{"compound": "Cs2Na4CuAgO4", "space_group": "Cmmm", "method": "r²SCAN", "V/N [Å³ per atom]": 18}
{"compound": "Mg10SeSTe8", "space_group": "C222", "method": "HSE", "V/N [Å³ per atom]": 32}
{"compound": "BaCaZn4O6", "space_group": "C2/m", "method": "HSE", "V/N [Å³ per atom]": 13}
{"compound": "Cu2SbTe3", "space_group": "Cc", "method": "GGA-PBEsol", "V/N [Å³ per atom]": 27}
{"compound": "Ba2Mg2P2O", "space_group": "I4/mmm", "method": "GGA-PBEsol", "V/N [Å³ per atom]": 22}
{"compound": "V4WRu", "space_group": "Cmmm", "method": "GGA-PBEsol", "V/N [Å³ per atom]": 13}
{"compound": "Ti4NiGe3", "space_group": "I4/mcm", "method": "PET-OMat-S (machine-learned potential)", "V/N [Å³ per atom]": 15}
{"compound": "Nb6Mo5Mn", "space_group": "Immm", "method": "r²SCAN", "V/N [Å³ per atom]": 16}